Crystal; Space group; Case; Method; Remark; Result
ScAlAs2; I-42d; -; HSE06+D3; -; formation energy from the elements -0.70 eV/atom
Ti21N23; P4/mmm; -; PBEsol, for its lowest face; -; "specific surface energy 0.46 J m⁻²; WF 3.93 eV"
Ni5Pt3O12; R-3; -; r2SCAN; -; bulk modulus B 212 GPa
(10-17) Ta6WFe6 surface; R-3m; -; r2SCAN; -; surface formation energy 3.09 J m⁻²
Li3TaSe4; I-42m; -; r²SCAN+rVV10; -; computed direct gap Eg^dir 2.83 eV
(001) Li5Ti10B24 surface; P2/m; -; r2SCAN; -; electron work function 2.76 eV
ScInS2; P6_3/mmc; -; the study of doping limits (r²SCAN, against HSE06's band edges); -; "EF − EV at the p-type doping limit -0.09 eV; n-type doping limit below the conduction band minimum 0.63 eV"
Mg3Ga6Al4Sn3P16; P-43n; -; r2SCAN; -; computed bandgap 1.95 eV
NaGdO2; R-3m; -; HSE06; -; computed bandgap 5.59 eV
Ag3VS4; Pmc2_1; -; HSE06; -; computed bandgap 1.32 eV
Gd7ScSi6O24; R3; -; r²SCAN+U ΔSCF, scaled to measurement; -; "position of the lowest-energy 4f-5d absorption band of trivalent cerium 3.75 eV; Ce³⁺ 5d → 4f emission band position 2.92 eV"
MoO2(TeO3); P2_1/m; -; r²SCAN+rVV10; -; "crystal density 4.99 g/cm3; decomposition energy (negative if stable) 54 meV/atom; atomisation energy per atom 4.88 eV/atom"
Ru3OsGeSi3; P2_1; -; r2SCAN; -; formation energy from the elements -0.47 eV/atom
ZnTe; F-43m; -; an optimally tuned hybrid (PBE-based); -; "tuned short-range Hartree–Fock exchange fraction 31.1 %; Wannier spread Ω of the orbital used for tuning 3.74 Å²"
CsKWS4; Pnma; -; HSE06+D3; -; formation energy from the elements -1.07 eV/atom
Th5Ag2Sb; I4/mcm; -; r²SCAN+rVV10; -; net magnetic moment μ 0.00 μ_B/atom
Mg8Hg3Al2Se12S2; P-4m2; -; r²SCAN+rVV10; -; bulk modulus B 46 GPa
Y3Pt4; R-3; helium at an interstitial site; r2SCAN; in a cell of 14 atoms; "single-atom helium binding energy in the host -2.07 eV; lattice volume expansion due to a single helium interstitial 7.6 Å3"
Sr2Mg3Se5; C2/m; -; r²SCAN+rVV10; -; "shear modulus 33 GPa; Young's modulus of elasticity 83 GPa"
NaBa2La4Ni2Zn16Si2; I4/mmm; -; r²SCAN+rVV10; -; formation energy from the elements -0.38 eV/atom
YAgSe2; Pnma; arsenic incorporated on the selenium sublattice; the study of a defect (r²SCAN, along one configuration coordinate); -; "full width at half maximum of the defect emission at 300 K 0.32 eV; HR factor of the defect 15.8"
CsK3Lu4Hf4O16; C2/m; -; r2SCAN; -; V/N 18.1 Å³ per atom
Ba3Pb6Te2Se7; P-31m; -; r2SCAN; -; clamped-ion permittivity ε∞ computed with the r2SCAN functional 10.11
InZr2N2; P4/nmm; -; r2SCAN; -; V/N 15.9 Å³ per atom
(0001) MnCrHfO7 surface; P-31c; -; HSE06, as a correction to r²SCAN+U+rVV10; -; "ionization potential from the HSE06 hybrid functional 9.93 eV; electron affinity χ of the lowest-energy surface calculated with HSE06 6.15 eV"
Zn16Sn8Si8BiP31; P1; -; r²SCANh; -; computed bandgap 1.75 eV
Mg2CdAs2; Ibca; neutral magnesium vacancy, Mg-rich limit; r2SCAN; -; E_f 3.40 eV
CaNdSc4O8; P2_1/c; -; r2SCAN; -; bulk modulus B 165 GPa
AcB6; Pm-3m; -; PBEsol; -; net magnetic moment μ 0.00 μ_B/atom
RbCuSe; Pnma; -; r²SCAN+rVV10; -; "crystal density 4.68 g/cm3; decomposition energy (negative if stable) 7 meV/atom; atomisation energy per atom 3.34 eV/atom"
PbSc4Hf2O12; P1; neutral O vacancy; r2SCAN; -; total magnetic moment change ΔM upon vacancy formation 0.00 μB
(211) VW surface; Fd-3m; -; r2SCAN; -; surface formation energy 3.45 J m⁻²